{"formula": "TiNb2Ru2N5", "sg": "P3m1", "xc": "vdW-DF3-opt2", "remark": "doubtful: it includes the strain energy of another functional's geometry", "E_f [eV atom⁻¹]": -0.56}
{"formula": "PtCoSi", "sg": "F-43m", "xc": "r2SCAN", "E_f [eV atom⁻¹]": -0.50}